[r²SCAN+rVV10] Au_5 on clean ZrN(100), lowest form found, unreacted with the surface (remark: this method missed its lab check; a larger cell may hold a lower, longer shape): binding energy per atom relative to isolated adatoms (positive = bound) = 0.07 eV, E_f/atom, referenced to the bulk metal = 0.23 eV, per-atom atomisation energy of the adsorbed cluster into gas-phase atoms, leaving the clean slab = 3.59 eV, E_frag (3 + 2 atoms, fragments adsorbed) = 0.10 eV
[r²SCAN+rVV10] a 6-atom W cluster on β-Si3N4(10-10) with 4.5 NH2 and 4.5 NH per nm², lowest form found, unreacted with the surface (remark: this method missed its lab check; may include a change of the surface itself; rests on an intact structure that is metastable against reacting with the surface): binding energy per atom relative to isolated adatoms (positive = bound) = 4.02 eV, energy required to detach a single atom from the cluster onto the bare surface as an isolated adatom = 5.12 eV
[PBEsol] a 2-atom Fe cluster on bare TiN(111), ending in Ti, lowest form found, unreacted with the surface (remark: the same calculation in r2SCAN+rVV10 missed its lab check; the slab's magnetism may be an artefact): binding energy per atom relative to isolated adatoms (positive = bound) = 0.19 eV, energy required to detach a single atom from the cluster onto the bare surface as an isolated adatom = 0.37 eV, E_f/atom, referenced to the bulk metal = 0.79 eV, per-atom atomisation energy of the adsorbed cluster into gas-phase atoms, leaving the clean slab = 4.87 eV
[HSE06+D3(BJ)//r²SCAN+rVV10] a 4-atom Pd cluster on Si(111), with one CH3 on each top Si atom, lowest form found, unreacted with the surface (remark: the same calculation in r2SCAN+rVV10 missed its lab check; may include a change of the surface itself; an atom lies within the surface; includes the cost of raising sunken adatoms to the surface; a much lower form may have been missed; rests on an intact structure that is metastable against reacting with the surface): binding energy per atom relative to isolated adatoms (positive = bound) = -1.49 eV
[RPBE] a 3-atom Ti cluster on bare TaC(100), lowest form found, unreacted with the surface (remark: the same calculation in r2SCAN+rVV10 missed its lab check): binding energy per atom relative to isolated adatoms (positive = bound) = 0.63 eV, energy required to detach a single atom from the cluster onto the bare surface as an isolated adatom = 0.89 eV, E_f/atom, referenced to the bulk metal = 0.83 eV, per-atom atomisation energy of the adsorbed cluster into gas-phase atoms, leaving the clean slab = 3.98 eV
[PBEsol] 3-atom aluminum nucleus on the clean α-Al2O3(0001) surface, lowest form found, unreacted with the surface (remark: the same calculation in r2SCAN+rVV10 missed its lab check): binding energy per atom relative to isolated adatoms (positive = bound) = 0.30 eV, energy required to detach a single atom from the cluster onto the bare surface as an isolated adatom = 0.79 eV, E_f/atom, referenced to the bulk metal = 0.77 eV, per-atom atomisation energy of the adsorbed cluster into gas-phase atoms, leaving the clean slab = 3.04 eV
[HSE06+D3(BJ)//r²SCAN+rVV10] 2-atom Pt cluster on the bare, p(2×2)-reconstructed Ge(100) surface with buckled dimers, lowest form found, including any reaction with the surface (remark: the same calculation in r2SCAN+rVV10 missed its lab check; an atom lies within the surface; may include a change of the surface itself; it reacts with the surface, and a lower structure may well be missing; the program warned about an electronic state): binding energy per atom relative to isolated adatoms (positive = bound) = 0.43 eV
[PBEsol] a 3-atom W cluster on Al(111), lowest form found, unreacted with the surface (remark: the same calculation in r2SCAN+rVV10 missed its lab check): binding energy per atom relative to isolated adatoms (positive = bound) = 1.79 eV, E_f/atom, referenced to the bulk metal = 2.69 eV, per-atom atomisation energy of the adsorbed cluster into gas-phase atoms, leaving the clean slab = 6.45 eV
[PBEsol] a 3-atom Ni cluster on bare θ-TaN(0001), ending in Ta, lowest form found, unreacted with the surface (remark: the same calculation in r2SCAN+rVV10 missed its lab check): binding energy per atom relative to isolated adatoms (positive = bound) = 0.06 eV, energy required to detach a single atom from the cluster onto the bare surface as an isolated adatom = 0.16 eV, E_f/atom, referenced to the bulk metal = -0.26 eV, per-atom atomisation energy of the adsorbed cluster into gas-phase atoms, leaving the clean slab = 5.72 eV
[r²SCAN+rVV10] Al_2/m-HfO2(-111) (clean surface), lowest form found, unreacted with the surface (remark: this method missed its lab check; rests on an intact structure that is metastable against reacting with the surface): binding energy per atom relative to isolated adatoms (positive = bound) = 0.11 eV, energy required to detach a single atom from the cluster onto the bare surface as an isolated adatom = 0.22 eV
[RPBE] Al_2/W2N(001), tetragonal β-Mo2N prototype, unterminated, lowest form found, unreacted with the surface (remark: the same calculation in r2SCAN+rVV10 missed its lab check; the surface is metastable, as it has a lower form): binding energy per atom relative to isolated adatoms (positive = bound) = -0.09 eV, energy required to detach a single atom from the cluster onto the bare surface as an isolated adatom = -0.19 eV, E_f/atom, referenced to the bulk metal = -0.38 eV, per-atom atomisation energy of the adsorbed cluster into gas-phase atoms, leaving the clean slab = 3.54 eV
[HSE06+D3(BJ)//r²SCAN+rVV10] Pt 6-mer on monolayer hexagonal BN, lowest form found, unreacted with the surface (remark: the same calculation in r2SCAN+rVV10 missed its lab check): binding energy per atom relative to isolated adatoms (positive = bound) = 1.78 eV, per-atom atomisation energy of the adsorbed cluster into gas-phase atoms, leaving the clean slab = 3.27 eV, E_frag (4 + 2 atoms, fragments adsorbed) = 3.36 eV